Calculated properties

1. BiBa₂ (space group I4/mmm): rev-vdW-DF2 density of states within about 0.4 eV of the Fermi level 0.640 states/eV per atom
2. AlIn₃N₂P₂ (space group Cm): LDA density of states within about 0.4 eV of the Fermi level 0.080 states/eV per atom